evGW0 gives alacranite (As8S9) (P2/c) a calculated VBM–CBM gap of 2.99 eV.